When substitutional Ga on the Al site at a pure-screw threading dislocation (b = c) in AlN in P6₃mc (Burgers vector b = [0001], ξ ∥ [0001], most stable core structure found, defect spacing of 10.0 Å along the dislocation line) is calculated with r2SCAN, the nearest-neighbour distance of Ga in the bulk, charge state 0 is 1.94 Å, the Löwdin atomic charge on Ga in the bulk (q = 0) is 0.85 e and the ΔV_rel (bulk, q = 0) is 1.9 Å³. We ran r2SCAN on an extra gallium atom in organosilicate glass (SiCOH) with one methyl group per three Si (q = 0, average of the lowest-energy sites of the cells) (remark: this method missed its lab check; the glass is a bond-switching model) and found that its shortest interatomic distance from Ga is 2.83 Å. We ran r2SCAN on a single Ga impurity in porous organosilicate glass (SiCOH) with methyl groups numbering two-thirds of the Si atoms (q = +1, average of the lowest-energy sites of the cells) (remark: this method missed its lab check; the glass is a bond-switching model) and found that its shortest interatomic distance from Ga is 2.30 Å. We ran PBEsol on substitutional Ga on the Rh site at the 1/2⟨110⟩ edge dislocation in Rh in Fm3̄m (Burgers vector b = 1/2⟨110⟩, ξ = ⟨112⟩, glide on (111), linear defect density of 1 per 9.3 Å) and found that its Ga nearest-neighbour distance at the dislocation core is 2.49 Å, its Loewdin partial charge of the gallium atom at the dislocation core is -0.69 e, its separation between the most favourable binding site and the centre of the dislocation core is 2.5 Å and its excess Voronoi cell volume at its preferred segregation site in the solute-free core is -2.0 %. When substitutional Ga on the Cu site at the 1/2⟨110⟩ edge dislocation in Cu in Fm3̄m (Burgers vector b = 1/2⟨110⟩, ξ = ⟨112⟩, glide on (111), linear defect density of 1 per 8.7 Å) is calculated with PBEsol, the bulk value of the shortest Ga bond length is 2.54 Å and the Löwdin partial charge of Ga in bulk material is -1.50 e. We ran r2SCAN on Ga_P at the perfect screw dislocation in InP in F4̄3m (Burgers vector 1/2⟨110⟩, line along ⟨110⟩, core structure: glide set, reconstructed with a double period, one defect per 16.7 Å of line) and found that its nearest-neighbour distance of Ga in the bulk, charge state 0 is 2.62 Å, its Löwdin atomic charge on Ga in the bulk (q = 0) is -0.33 e, its Hirshfeld μ(Ga), bulk site, charge state 0 is 0.50 μ_B and its ΔV_rel (bulk, q = 0) is 8.8 Å³. We ran r2SCAN on a single Ga impurity atom in a bond-switched amorphous SiO₂ network at ordinary density (q = +3, average of the lowest-energy sites of the cells) (remark: this method missed its lab check; the glass is a bond-switching model) and found that its shortest interatomic distance from Ga is 1.88 Å. We ran r2SCAN on one Ga atom inserted into an a-C:H network containing 36% hydrogen (q = +1, average of the lowest-energy sites of the cells) (remark: this method missed its lab check; the glass is a bond-switching model) and found that its shortest interatomic distance from Ga is 1.71 Å. We ran r2SCAN on Ga_As substitutional defect at a 90° Shockley partial with As core in GaAs in F4̄3m (Burgers vector 1/6⟨112⟩, line along ⟨110⟩, glide plane (111), core structure: glide set, with the double-period reconstruction, one defect per 16.0 Å of line) and found that its nearest-neighbour distance of Ga in the bulk, charge state -1 is 2.38 Å, its Löwdin atomic charge on Ga in the bulk (q = -1) is -0.25 e and its Hirshfeld μ(Ga), bulk site, charge state -1 is 0.20 μ_B. When interstitial Ga in amorphous Si₄O₅N₂ (q = +2, average of the lowest-energy sites of the cells) is calculated with r2SCAN (remark: this method missed its lab check; a learned potential made the glass; charge or spin leaves the guest in some cells), the shortest interatomic distance from Ga is 1.83 Å. We ran r2SCAN on Ga on Al's site at the intrinsic stacking fault on (111) in Al in Fm-3m and found that its d_min(Ga–X) at the site nearest the fault plane, X = any neighboring atom is 2.831 Å, its shortest bond length of Ga in the bulk-like region away from the fault is 2.834 Å and its relaxation volume far from the fault is 0.7 Å³.